When a 2D sheet of CuSnO₂ (space group P4mm) (2-layer slab) is calculated with PBE+D3(BJ), the energy of cleavage is 0.4 J/m².

We ran HSE06+D3(BJ) on Li₄AuCuSb₂(112̄0) surface (space group R3m) (film 11.3 angstroms in thickness) and found that its valence band maximum below the vacuum level is 3.6 eV.